Within PBEsol+D3(BJ), Al4GaInSb6 in P3m1, trigonal (remark: doubtful: it includes the strain energy of another functional's geometry) is found to have an E_form of -0.02 eV/atom.
Within DFT-r2SCAN, Al4P2AsSb in P-4m2 is found to have a ρ of 3.289 g/cc, a mean distance to the closest neighbouring atom of 2.439 angstrom, a lattice parameter along the a axis of 4.029 angstrom, a cell parameter along the c axis of 11.40 angstrom and an avg. NN distance at the Al site (4 neighbors) of 2.470 angstrom.
PbPdF6 in R-3, rhombohedral ((0001) biaxial strain, ε = -2%) was studied in HSE12s+SOC (remark: doubtful: it relaxed to a cell whose proportions differ from the given one's by over 8%; without LO-TO splitting), where its highest Γ-point phonon frequency equals 596 cm⁻¹.
PbMg2GeP2As2 in C2, monoclinic was studied in vdW-DF2, where its E_form equals -0.32 eV/atom.